Simulation summary

## monoclinic Ba3 Sb4 Zn2 (space group C2/m)
r²SCAN results
formation energy: -0.93 eV/atom

## orthorhombic Cr1 Cu1 O4 (space group Cmcm)
GGA-PBEsol results
formation energy: -1.35 eV/atom

## orthorhombic Ga2 O5 Sr2 (space group Pbca)
r²SCAN results
formation energy: -2.60 eV/atom

## La5AgTe4 (space group C2/m)
r²SCAN results
formation energy: -1.50 eV/atom

## monoclinic Te4 Ti3 (space group C2/m)
r²SCAN results
formation energy: -0.87 eV/atom

## orthorhombic Au2 Ge1 Se1 Te2 (space group Cmc21)
r2SCAN+rVV10 results
formation energy: 0.03 eV/atom

## tetragonal Ge3 P16 Pb1 Si4 Zn8 (space group I-4)
r2SCANh results
formation energy: -0.33 eV/atom

## tetragonal Al2 Pt2 Y1 (space group I4/mmm)
r²SCAN results
formation energy: -1.21 eV/atom